{"formula": "Pd8As2S", "sg": "C2/m", "xc": "r²SCAN", "plasma energy [eV]": 3.52, "r.m.s. Fermi speed [×10⁵ m/s]": 3.80, "figure of merit ρ_0λ [×10⁻¹⁶ Ω m²]": 16.6, "minimum unscreened plasma frequency [eV]": 2.69, "maximum Drude plasma frequency [eV]": 3.96, "electrical resistivity times electron mean free path (ρ·λ) for transport along the best axis [×10⁻¹⁶ Ω m²]": 13.4}
{"formula": "Pd4BiAs", "sg": "C2/c", "xc": "r²SCAN", "plasma energy [eV]": 4.40, "r.m.s. Fermi speed [×10⁵ m/s]": 5.21, "figure of merit ρ_0λ [×10⁻¹⁶ Ω m²]": 14.5, "minimum unscreened plasma frequency [eV]": 3.19, "maximum Drude plasma frequency [eV]": 5.13, "electrical resistivity times electron mean free path (ρ·λ) for transport along the best axis [×10⁻¹⁶ Ω m²]": 10.4}